Computed values

| formula | space group | system | theory | remark | CBM effective mass [m₀] |
|---|---|---|---|---|---|
| tetragonal Rb$_2$SnBr$_2$I$_2$ | I4/mmm | - | AM05 | - | 0.18 |
| rhombohedral NaLi$_2$Rh$_3$S$_6$ | R-3 | uniaxially strained by +1.6% along [0001] | r2SCAN meta-GGA | doubtful | 0.61 |
| rhombohedral bismuth ferrite | R3c | under biaxial strain of +2% in the (11-20) plane, other dimensions fixed | DFT (PBEsol) | doubtful | 6.41 |
| trigonal sodium hexafluorostannate (Na$_2$SnF$_6$) | P-31m | - | LDA+U | - | 0.66 |
| triclinic Na$_2$H$_{16}$SO$_{12}$ | P-1 | (001) plane strained biaxially by +0.75% | rVV10 | - | 0.51 |
| NbSe$_2$Cl$_2$ | - | two-dimensional (2D) nanosheet, +2% in-plane uniaxial strain perpendicular to the shortest lattice vector, other dimensions fixed | HLE17 | - | 1.45 |
| rhombohedral Sc$_3$InAlN$_5$ | R3m | (10-10) plane strained biaxially by -0.75% | DFT (PBEsol) | doubtful | 0.44 |
| TiSnPt2S8 | C2/m | - | DFT (PBEsol) | - | 0.36 |